Simulation summary

* a free-standing (011) film of 8 cation layers cut from polar orthorhombic (Pca21) HfO2, polar axis c, with 2 H2O taken up on each face per 37 Å² cell: LDA on r2SCAN+rVV10 geometries (remark: not checked against measurements; includes the effect of the field from its faces' net charge) surface excess energy per unit area relative to the parent crystal and gaseous H2O at 0 K, averaged over both sides 0.258 J m-2, relative energy ΔE taking the bulk m-phase (P21/c) and isolated H2O at 0 K as zero 123.2 meV per cation
* free-standing (101) slab of polar orthorhombic (Pca21) ZrO2 with 8 cation layers, polar axis c, with 1 × (3 O replaced by 2 N) on each face per 37 Å² cell, faces named by its polarization as cut: HSE06 on r2SCAN+rVV10 geometries (remark: not checked against measurements; the film left that phase as it relaxed, and what it became depends on the search) area-normalized excess energy ΔE/2A (average of both faces, relative to the crystal and free NH3 and H2O at 0 K) 3.364 J m-2, excess energy over the bulk monoclinic (P21/c) polymorph and free NH3 and H2O molecules at 0 K 1035.9 meV per cation, oxygen-to-nitrogen exchange reaction energy of the bare film with NH3, evolving H2O, per 3 O replaced by 2 N (negative when favoured) 3.671 eV, ΔE_vac (P+ surface minus P− surface) -0.05 eV
* vacuum-separated Hf0.5Zr0.5O2 (201) slab containing 3 cation planes and constructed from the antipolar orthorhombic structure (space group Pbca), Miller indices referred to a 10.0 × 5.2 × 5.1 Å cell, alternating Hf and Zr planes, clean surface: LDA on r2SCAN+rVV10 geometries (remark: not checked against measurements; the film left that phase as it relaxed, and what it became depends on the search) slab energy in excess of the bulk crystal divided by the total area of both surfaces 1.616 J m-2, E_rel (reference: bulk monoclinic P21/c) 1281.8 meV per cation, absolute difference in E_vac between the top and bottom surfaces 0.03 eV